Simulation summary

Al3AsP2 [Pmm2, orthorhombic], shear strain of +1.2% between the [001] and [100] directions by LDA => electron band mass 0.30 m₀